Simulation summary

Ca4N2F (P4/mmm, #123) was studied in DFT (r2SCAN), where its crystal density equals 2.81 g/cm^3, its formation energy ΔE_cp relative to the most competing phases equals 191 meV atom⁻¹, its cohesive energy E_c equals 4.17 eV atom⁻¹ and its total density of states (TDOS) at E_F equals 0.10 per eV per atom.
RuAs4 (P-1, #2) was studied in r2SCAN+rVV10, where its crystal density equals 7.06 g/cm^3, its formation energy ΔE_cp relative to the most competing phases equals 30 meV atom⁻¹ and its cohesive energy E_c equals 4.04 eV atom⁻¹.
Within r2SCAN+rVV10, Ga2SnSe3 (P63mc) is found to have a crystal density of 5.08 g/cm^3, a formation energy ΔE_cp relative to the most competing phases of 44 meV atom⁻¹ and a cohesive energy E_c of 3.51 eV atom⁻¹.
Within r2SCAN+rVV10, wurtzite BeSe (P6_3mc, #186) is found to have a crystal density of 4.28 g/cm^3 and a cohesive energy E_c of 4.23 eV atom⁻¹. In the lab, BeSe (F-43m) shows a cohesive energy of 725 kJ/mol, or 3.76 eV per atom (heats of formation). In the lab, BeSe (sphalerite, F-43m) shows a density of 4.315 g/cm³.
Within HSEsol, LaAc3Si3 (R3c, #161) is found to have a crystal density of 6.93 g/cm^3.
Within r2SCAN+rVV10, YTe2S (Cmcm) is found to have a crystal density of 5.84 g/cm^3, a formation energy ΔE_cp relative to the most competing phases of 85 meV atom⁻¹, a cohesive energy E_c of 4.39 eV atom⁻¹ and a total density of states (TDOS) at E_F of 0.15 per eV per atom.
Within DFT (r2SCAN), Cs3GaSb2 (Immm, #71) is found to have a crystal density of 3.92 g/cm^3, a formation energy ΔE_cp relative to the most competing phases of 6 meV atom⁻¹ and a cohesive energy E_c of 2.24 eV atom⁻¹.
Hf2IrPtSnBi (Pmm2, #25) was studied in DFT (r2SCAN), where its crystal density equals 13.67 g/cm^3, its formation energy ΔE_cp relative to the most competing phases equals 6 meV atom⁻¹ and its cohesive energy E_c equals 6.07 eV atom⁻¹.
Ba2SrPbTe4 (Pmma, #51) was studied in r2SCAN+rVV10, where its crystal density equals 5.69 g/cm^3, its formation energy ΔE_cp relative to the most competing phases equals 22 meV atom⁻¹ and its cohesive energy E_c equals 4.11 eV atom⁻¹.
Cs3TaSb8 (C2, #5) was studied in DFT (r2SCAN), where its crystal density equals 4.48 g/cm^3, its formation energy ΔE_cp relative to the most competing phases equals 46 meV atom⁻¹ and its cohesive energy E_c equals 2.87 eV atom⁻¹.
FeNiB2 (Pmc2_1, #26) was studied in DFT (r2SCAN), where its crystal density equals 7.10 g/cm^3, its formation energy ΔE_cp relative to the most competing phases equals 8 meV atom⁻¹, its cohesive energy E_c equals 5.68 eV atom⁻¹ and its total density of states (TDOS) at E_F equals 0.35 per eV per atom.
Within DFT (r2SCAN), LaPt2B2C (I4/mmm, #139) is found to have a crystal density of 11.53 g/cm^3, a formation energy ΔE_cp relative to the most competing phases of 20 meV atom⁻¹, a cohesive energy E_c of 6.60 eV atom⁻¹ and a total density of states (TDOS) at E_F of 0.34 per eV per atom.
Mn4Al5Si3 (P4mm) was studied in r2SCAN+rVV10, where its crystal density equals 4.92 g/cm^3, its formation energy ΔE_cp relative to the most competing phases equals 38 meV atom⁻¹, its cohesive energy E_c equals 4.21 eV atom⁻¹ and its total density of states (TDOS) at E_F equals 0.11 per eV per atom.
CsBaYWO6 (F-43m) was studied in DFT (r2SCAN), where its crystal density equals 7.04 g/cm^3, its formation energy ΔE_cp relative to the most competing phases equals 71 meV atom⁻¹ and its cohesive energy E_c equals 6.11 eV atom⁻¹.
DyHf4Hg5 (Cmmm, #65) was studied in DFT (r2SCAN), where its crystal density equals 14.18 g/cm^3, its formation energy ΔE_cp relative to the most competing phases equals 36 meV atom⁻¹ and its total density of states (TDOS) at E_F equals 0.59 per eV per atom.
Within DFT (r2SCAN), Cr6AlSi2B6 (Cmmm, #65) is found to have a crystal density of 5.71 g/cm^3, a cohesive energy E_c of 5.08 eV atom⁻¹ and a total density of states (TDOS) at E_F of 0.276 per eV per atom.
TiNbVB6 (P-6m2, #187) was studied in DFT (r2SCAN), where its crystal density equals 5.53 g/cm^3, its formation energy ΔE_cp relative to the most competing phases equals 21 meV atom⁻¹, its cohesive energy E_c equals 6.75 eV atom⁻¹ and its total density of states (TDOS) at E_F equals 0.35 per eV per atom.
Re8RuOs (Pm, #6) was studied in DFT (r2SCAN), where its crystal density equals 20.40 g/cm^3, its formation energy ΔE_cp relative to the most competing phases equals 6 meV atom⁻¹, its cohesive energy E_c equals 7.52 eV atom⁻¹ and its total density of states (TDOS) at E_F equals 0.73 per eV per atom.
Within DFT (r2SCAN), NbRuSi (P-62m, #189) is found to have a crystal density of 8.36 g/cm^3, a formation energy ΔE_cp relative to the most competing phases of 31 meV atom⁻¹, a cohesive energy E_c of 6.50 eV atom⁻¹ and a total density of states (TDOS) at E_F of 0.79 per eV per atom.
Within DFT (r2SCAN), TmMg7Pd8Sn8 (F-43m, #216) is found to have a crystal density of 6.99 g/cm^3, a formation energy ΔE_cp relative to the most competing phases of 13 meV atom⁻¹ and a total density of states (TDOS) at E_F of 0.49 per eV per atom.
Within DFT-PBEsol, HgTaO3 (P4_12_12, #92) is found to have a crystal density of 9.59 g/cm^3 and a formation energy ΔE_cp relative to the most competing phases of -11 meV atom⁻¹.
half-Heusler ZrCoSb was studied in DFT (r2SCAN), where its crystal density equals 8.09 g/cm^3, its formation energy ΔE_cp relative to the most competing phases equals -222 meV atom⁻¹ and its cohesive energy E_c equals 5.09 eV atom⁻¹.
Within DFT (r2SCAN), K2SiS4 (C2/m, #12) is found to have a crystal density of 2.07 g/cm^3, a formation energy ΔE_cp relative to the most competing phases of 6 meV atom⁻¹ and a cohesive energy E_c of 3.71 eV atom⁻¹.
BeZnSnGeP4 (I-4, #82) was studied in DFT (r2SCAN), where its crystal density equals 4.07 g/cm^3, its formation energy ΔE_cp relative to the most competing phases equals 14 meV atom⁻¹ and its cohesive energy E_c equals 3.54 eV atom⁻¹.